First-principles data

[r2SCAN molecular dynamics] bare Pt(111), one impact of a neutral 6.8 eV Xe atom, incident at 45° from the normal, on a line that passes 1.09 Å from Pt at the top and 1.00 Å from Pt at the top, slab at 0 K, depths below the host's highest atom, negative above it (remark: one trajectory, not a mean): depth of the projectile (at 118.5 fs) = -1.94 Å, depth of the projectile (at 142 fs) = -2.01 Å, depth of the projectile (at 200 fs) = -2.71 Å, depth of the projectile (at 227.9 fs) = -3.10 Å, depth of the projectile (at 255.7 fs) = -3.49 Å, depth of the projectile (at 311.6 fs) = -4.26 Å
[r2SCAN molecular dynamics] fluorinated (-111) surface of monoclinic HfO2 with 18.3 fluorine atoms per square nanometer, one impact of a neutral 35 eV Ar atom, incident along the normal, aimed at a point 0.1 Å from the highest Hf atom, on a line that passes 0.54 Å from F 1.8 Å above the top and 0.10 Å from Hf at the top, slab at 0 K, depths below the host's highest atom, negative above it (remark: one trajectory, not a mean): depth of the projectile (at 36 fs) = -1.86 Å, depth of the projectile (at 49.5 fs) = -1.67 Å, depth of the projectile (at 78.9 fs) = -2.30 Å, depth of the projectile (at 106.6 fs) = -3.11 Å, depth of the projectile (at 146.3 fs) = -4.40 Å, depth of the projectile (at 172.2 fs) = -5.24 Å
[r2SCAN molecular dynamics] graphite(0001), one impact of a neutral 14 eV Ar atom, incident at 45° from the normal, on a line that passes 2.00 Å from C at the top and 1.01 Å from C at the top, slab at 0 K, depths below the host's highest atom, negative above it (remark: one trajectory, not a mean): depth of the projectile (at 45.6 fs) = -1.62 Å, depth of the projectile (at 57.7 fs) = -1.79 Å, depth of the projectile (at 69.6 fs) = -2.08 Å, depth of the projectile (at 81.5 fs) = -2.42 Å, depth of the projectile (at 93.2 fs) = -2.76 Å, depth of the projectile (at 105 fs) = -3.11 Å
[r2SCAN molecular dynamics] Si(100)-(2×1), with one Cl on each dimer atom, one impact of a neutral 50 eV Ar atom, incident at 55° from the normal, on a line that passes 1.76 Å from Cl 1.9 Å above the top and 0.50 Å from Cl 1.9 Å above the top, slab at 0 K, depths below the host's highest atom, negative above it (remark: one trajectory, not a mean): depth of the projectile (at 0.8 fs) = -5.17 Å, depth of the projectile (at 5 fs) = -4.80 Å, depth of the projectile (at 9.2 fs) = -4.42 Å, depth of the projectile (at 13.4 fs) = -4.06 Å, depth of the projectile (at 17.8 fs) = -3.72 Å, depth of the projectile (at 22.2 fs) = -3.42 Å